First-principles data

## cubic ScIr7 in Fm-3m
r2SCAN meta-GGA results
average Bader volume of Sc: 8.4 Å³
average Bader volume of Ir: 15.4 Å³